Simulation summary

Within PET-OMat-S (machine-learned potential), In3Cd3Pd2 [Amm2] (remark: doubtful: the cell and its end members may not have kept one structure) is found to have an energy of mixing from PdIn3 and PdCd3 in the Cmcm structure of -11.12 meV/atom.